First-principles data

Compound	System	Functional	Remark	⁷⁵As NQCC [MHz]	Voronoi spin population of the atom [electrons]
cubic GaAs	nearest-neighbor As_Ga–Hᵢ pair, charge 0, spin 1/2, about C3v symmetry, nucleus: As with 1 H at 1.56 Å and 3 As at 2.52 Å, part of the defect, 2.52 Å from the atom with the most spin	DD-PBE0 on HSE06 geometries	this charge is never the stable one	-69.2	0.094